| Compound | Space group | System | Theory | Remark | Result |
|---|---|---|---|---|---|
| substitutional Cl at the O site in a-InGaZnO with In:Ga:Zn = 1:3:2 | - | O site originally coordinated by two Ga at 1.84 and 1.85 Å and one Zn at 1.99 Å | HSE06 hybrid DFT | a learned potential made the glass; not checked against measurements; one site in one model; includes a lasting rearrangement of the glass | transition level below conduction band (+1/-1) -0.13 eV |
| amorphous InGaZnO4 capped with amorphous SiO2 | - | O atom (bonded to 1 Ga at 1.89 Å, 2 Zn at 2.03 to 2.14 Å and 1 In at 2.10 Å; 2.7 Å into the amorphous InGaZnO4 from the interface) in a stack | HSE06 hybrid DFT | one small model of the interface | intrinsic-atomic-orbital (IAO) charge of O (ground state) -0.99 e |
| acac_ad + H2O_ad → Hacac_ad + OH_ad on the (110) surface of Mo | - | Hacac: acetylacetone (enol), acac: acetylacetonate | harmonic transition-state theory on RPBE//rev-vdW-DF2 | - | log10 of the forward rate constant in s⁻¹ (200 °C, per site at unit coverages) 7.6; log10 of the forward rate constant in s⁻¹ (300 °C, per site at unit coverages) 8.1; log10 of the forward rate constant in s⁻¹ (400 °C, per site at unit coverages) 8.5; log10 of the backward rate constant in s⁻¹ (300 °C, per site at unit coverages) 10.7 |
| single Au adatom on bare wurtzite ZnO(10-10) | - | without surface reaction | r²SCAN+rVV10 | this method missed its lab check | binding energy against the free atom (positive if bound) 1.76 eV |
| the gas-phase dissociative ionization e⁻ + Zn(OMe)2 → Zn(OMe) + OCH3⁺ (rearranged) + 2 e⁻ | - | - | ωB97M-V//ωB97X-D3(BJ) | not checked against measurements | thermochemical threshold energy at 0 K 10.65 eV |
| SiC (silicon carbide) | P63mc | slip by 1/3[2-1-10] on (0001), 4H, shuffle-set plane, εzz = −3% (z along the plane normal, tension positive), enthalpy at the corresponding fixed σzz | PBEsol on r²SCAN geometries | not checked against measurements | unstable stacking fault energy (also relaxed sideways) 3676 mJ/m² |
| gaseous GaH3(C2H4) | - | name: (ethylene)trihydridogallium | PBE0-D3(BJ)//ωB97X-D3(BJ) | not checked against measurements | vertical ionization energy 10.24 eV; adiabatic ionization energy (the cation is rearranged) 7.75 eV; adiabatic electron affinity 0.64 eV; anion vertical detachment energy 1.96 eV |
| a-InGaZnO4 (cooling rate 3 K/ps) | - | O atom (bonded to 1 In, 1 Ga and 2 Zn; 3.16 Å from the defect) at interstitial H (charge -1; as a hydroxyl; nearest metals Ga at 2.6 Å, Ga at 2.6 Å, Zn at 3.1 Å, Zn at 3.1 Å and Zn at 3.2 Å) | LAK on r²SCAN geometries | such values missed their lab check; a learned potential made the glass; metals trap two of the electrons, and in HSE06 such forms are almost never as stable as charge +1; includes a lasting rearrangement of the glass | quadrupole coupling C_Q of ¹⁷O 1.87 MHz |
| anatase (titanium dioxide) | - | V_Ti defect, charge 0, spin 1, about C1 symmetry, nucleus: O with 1 O at 1.21 Å, part of the defect and with the most spin | DD-PBE0 on HSE06 geometries | the state is in doubt | isotropic ¹⁷O hyperfine coupling a -29.7 MHz; axial ¹⁷O hyperfine coupling b (A∥ = a + 2b) 47.2 MHz; quadrupole coupling eQVzz/h of ¹⁷O -8.63 MHz; net spin on the atom (in its Voronoi cell) 1.010 electrons |
| bare Ir(111) | - | reaction SiH2Cl2 → SiH2Cl* + Cl* (dissociative adsorption), 1.02 nm² cell | r²SCAN+rVV10 | other bonds change too | zero-point correction to the reaction energy (from the separated reactants to the product) -0.03 eV |
| bare ruthenium(0001) | - | dichlorobis(cyclopentadienyl)hafnium adsorbed on a full inhibitor layer of acetylacetone (enol) (bound by Hacac → C5H7O2* + ½ H2; 2.5 per nm²), less one molecule per cell,, 1.57 nm² periodic slab model | transition-state theory on r²SCAN+rVV10 | not checked against measurements; with estimated vibrations | Arrhenius activation energy of molecular desorption (250 °C) 1.25 eV; log10 of the prefactor of molecular desorption in s⁻¹ (250 °C) 18.6; log10 of the rate constant of molecular desorption in s⁻¹ (150 °C) 3.6; log10 of the rate constant of molecular desorption in s⁻¹ (250 °C) 6.5; log10 of the rate constant of molecular desorption in s⁻¹ (350 °C) 8.4 |
| one Nb atom on defect-free freestanding single-layer 1H-WS2 | - | where the adatom comes to rest | r²SCAN+rVV10 | - | Bader charge of Nb 0.99 e; Hirshfeld moment of Nb 2.89 μB; net spin moment 5 μB; shortest Nb-S distance 2.40 Å; shortest Nb-W distance 2.99 Å |